DFT-r2SCAN predicts that V substituting for Sn in Zn2SnSe4 (I-4) (1 in 5) has a substitutional energy of -0.4 eV.
DFT-r2SCAN gives Pd substituting for Cu in stannite Cu2CdSiTe4 (I-42m) (1 in 8) a substitutional energy of 0.4 eV.
DFT-r2SCAN predicts that Ir on the Fe site (IrFe) (8-fold site) in η-Fe5Si3 (site fraction 1/20) (remark: doubtful) has a substitutional energy of 0.0 eV.
DFT-HSE06 gives Cu on the Ag site (CuAg) in phi-AgIn2 (I4/mcm) (site fraction 1/8) a substitutional energy of 0.1 eV.
DFT-r2SCAN predicts that Se on the Ge site (SeGe) in cubic nickel germanate (Fd-3m) (site fraction 1/8) has a substitutional energy of 5.2 eV.
r²SCAN+D3(BJ)-ATM predicts that Sn on the Tl site (SnTl) (site 1 of 2) in rhombohedral RbTlBr3 (R-3) (site fraction 1/6) has a substitutional energy of -0.5 eV.
DFT-HSE06 predicts that Sn on the Ga site (SnGa) in monoclinic YPd8Ga4 (C2/m) (site fraction 1/8) has a substitutional energy of 0.7 eV.
DFT-PBEsol predicts that Na on the Ti site (NaTi) in rock-salt titanium carbide (site fraction 1/16) has a substitutional energy of 7.9 eV.
SevenNet-l3i5 (machine-learned potential) predicts that Cu on the Pt site (CuPt) (next to 8 Fe and 4 Pt) in orthorhombic Fe5Pt3 (Cmmm) (site fraction 1/12) has a substitutional energy of 0.7 eV.
DFT-r2SCAN predicts that Mn on the Fe site (MnFe) in cubic ordered Hf0.5Zr0.5Fe2 (F-43m) (site fraction 1/16) has a substitutional energy of 0.1 eV.
DFT-r2SCAN gives Si substituting for As (site 1 of 4) in Hf3Ni4As4 (P1) (1 in 12) a substitutional energy of 0.4 eV.
DFT-r2SCAN gives Ag on the Mg site (AgMg) in tetragonal Ba2MgAu3Zn4 (P-4m2) (site fraction 1/4) a substitutional energy of 0.0 eV.
DFT-HSE06 gives Au on the Pt site (AuPt) in tetragonal Rb3PtH5 (P4/mbm) (site fraction 1/4) a substitutional energy of 2.7 eV.
DFT (LDA) predicts that In on the Ga site (InGa) in chalcopyrite AGSe (I-42d) (site fraction 1/8) (remark: doubtful: it includes the strain energy of another functional's geometry) has a substitutional energy of 0.2 eV.
MACE-MPA-0 (machine-learned potential) predicts that Se on the N site (SeN) in monoclinic Ba3NF3 (P21/m) (site fraction 1/4) has a substitutional energy of -2.1 eV.
DFT-r2SCAN predicts that Au on the Pd site (AuPd) in tetragonal TiPd2 (I4/mmm) (site fraction 1/18) has a substitutional energy of 0.0 eV.
PET-OMAD-S (machine-learned potential) predicts that As on the Ge site (AsGe) in tetragonal CaPtGeSi2 (I4mm) (site fraction 1/9) has a substitutional energy of 0.0 eV.
PET-OMAD-S (machine-learned potential) gives Pb on the As site (PbAs) in orthorhombic SrPd2SnAs (Cmme) (site fraction 1/6) a substitutional energy of 0.8 eV.
SevenNet-0 (machine-learned potential) predicts that Ga substituting for Zn (site 2 of 2) in Zn2SiO4 (R-3) (1 in 12) has a substitutional energy of 0.1 eV.
r²SCAN+D3(BJ)-ATM gives Zn on the In site (ZnIn) (next to 2 S and 2 Se) in tetragonal AgIn5S4Se4 (P-42m) (site fraction 1/10) a substitutional energy of 0.5 eV.
optB88-vdW gives S on the N site (SN) in tetragonal manganese mononitride (I4/mmm) (site fraction 1/16) (remark: doubtful: it includes the strain energy of another functional's geometry) a substitutional energy of 1.5 eV.
r²SCAN+rVV10 predicts that Pd on the Ti site (PdTi) in A15 Ti3Au (site fraction 1/24) has a substitutional energy of -0.4 eV.
r²SCAN+D3(BJ) gives Ta on the Nb site (TaNb) in tetragonal Ti4NbAl11 (P4mm) (site fraction 1/4) a substitutional energy of 0.2 eV.
PET-MAD-S 1.6+D3(BJ) (machine-learned potential) gives Lu on the Te site (LuTe) (site 3 of 3) in alpha-arsenic tritelluride (site fraction 1/18) a substitutional energy of -2.0 eV.
DFT-r2SCAN predicts that Nb substituting for Sb (site 1 of 2) in Y8Sb3Te4 (C2/m) (1 in 6) has a substitutional energy of 5.0 eV.
r²SCAN+rVV10 gives Pd on the Ir site (PdIr) (next to 8 Ir and 4 Ru) in tetragonal RuIr3 (P4/mmm) (site fraction 1/24) a substitutional energy of 0.6 eV.
DFT-HSE06 predicts that Ba on the Ca site (BaCa) in hexagonal CaNi3Al2 (P6/mmm) (site fraction 1/6) has a substitutional energy of 1.1 eV.
DFT-HSE06 gives Pb on the Bi site (PbBi) (8-fold site) in hexagonal MgLa3Bi5 (P63/mcm) (site fraction 1/20) a substitutional energy of 0.4 eV.
DFT-HSE06 predicts that Al on the Cu site (AlCu) in orthorhombic SrCuO2 (site fraction 1/8) (remark: doubtful: it includes the strain energy of another functional's geometry) has a substitutional energy of -4.6 eV.
DFT (LDA) predicts that Hg on the Ga site (HgGa) (site 2 of 6) in a sheet of Ga6Te5Se (site fraction 1/18) (remark: doubtful: it includes the strain energy of another functional's geometry) has a substitutional energy of 1.2 eV.
r²SCAN+SOC predicts that Hf on the Ta site (HfTa) (site 1 of 2) in hexagonal Ta4SnC2As (P-6m2) (site fraction 1/16) has a substitutional energy of -1.0 eV.
DFT-r2SCAN gives P substituting for Ta in Mn2Ta2O7 (C2/m) (1 in 6) (remark: not the ground state) a substitutional energy of 1.9 eV.